Calculated properties

the bcc Mo(110) / 15 atomic planes of O-terminated monoclinic MoO2(010) / bcc Mo(110) junction (listed from the bottom up, matched at 12:3:12 surface cells, strained by up to 2.8%, each crystal's close-packed rows turned from the last one's by 12° then 12°) was studied in PBEsol + Landauer transport (remark: the same calculation in r2SCAN missed its lab check on sharp joins of pure metals; an idealized interface; a layer is distorted or partly rebuilt; its magnetic state is unsure), where its specific resistance equals 4.44 fΩ m², its mean electron reflection probability equals 84.4 % and its Landauer conductance per area equals 0.1901 ×10¹⁵ S/m².
Within LAK + Landauer transport, the fcc Ir(111) / fcc Al(111) interface (lowest layer listed first, strain within 1.9%, close-packed rows parallel) (remark: the same calculation in r2SCAN missed its lab check; an idealized interface) is found to have a specific resistance of 0.946 fΩ m², a mean electron reflection probability (incident from the lower Ir) of 64.7 %, a mean electron reflection probability (incident from the upper Al) of 55.4 % and a Landauer conductance per area of 0.6351 ×10¹⁵ S/m².